First-principles data

At the PBEsol level, In<sub>3</sub>Na<sub>2</sub>Br<sub>5</sub> [C2/m] shows a V/N of 30.9 Å³ per atom.
According to r2SCAN+D3(BJ), CaRaBaTeO<sub>6</sub> [F-43m] has a V/N of 15.0 Å³ per atom.